Computed values

formula, space group, functional, ΔE_f [eV per atom]
MnAu6Zn2, "C2/m, #12", r²SCAN, -0.16
Cr2Pd6Au, Fmmm, r²SCAN, -0.14
Sr3IrO6, "P1, #1", r²SCAN, -2.31
FrP3O8, "P-3, #147", r²SCAN, -2.24
Ta3Nb2W3, Immm, r²SCAN, -0.04
SrCaBi, "P4/nmm, #129", r2SCAN+rVV10, -0.94
CrNi5Pd2, "I4/mmm, #139", r²SCAN, 0.05
TbCd2, "P6/mmm, #191", r²SCAN, -0.39
MgAg7Ga2Sn2, Cmmm, r²SCAN, 0.03
CaCm2Te4, "P2/m, #10", r2SCAN+rVV10, -1.63
Cr2VO6, "P4_2/mnm, #136", r2SCAN+U, -2.23
PbRe2O8, P31m, r²SCAN, -1.75
C22H20CdN6O10, "P-1, #2", r2SCAN+rVV10, -0.42
CaInSnBi, Pmmm, r2SCAN+rVV10, -0.43
Sn4SbTe7, "P-3m1, #164", r2SCAN+rVV10, -0.22
Zr4RuIr3, I4/mmm, r²SCAN, -0.83
KNpPuBr6, "P-31c, #163", r2SCAN+U, -1.95
GdPdSi, "Pmmn, #59", r²SCAN, -0.99
Fe(SeO4)F, P-1, r2SCAN+U, -1.34
Mg5Cu, "C2/m, #12", r²SCAN, 0.01
YMgAl, "Imma, #74", r²SCAN, -0.32
Sr3Ag4In4, "Immm, #71", r²SCAN, -0.37
C5H6AgClN4O6, "P-1, #2", r2SCAN+rVV10, -0.26
Y4ScAg, "P4/mmm, #123", r²SCAN, -0.06
BaCaSn, "P6_3mc, #186", r²SCAN, -0.73
C3H7N11O2, "Cc, #9", r2SCAN+rVV10, 0.03
C5H4BrNO, "Pna2_1, #33", r2SCAN+rVV10, -0.15
CsSr2BiO5, "Immm, #71", r²SCAN, -2.11
FrNpSe3, "Pm-3m, #221", r2SCAN+rVV10, -1.38
W2Ni5Pt5, C2/m, r²SCAN, -0.15
La[B(OH)4](SO4)·H2O, P-1, r2SCAN+rVV10, -1.86
KLaCdO3, "P2_1/m, #11", r²SCAN, -2.27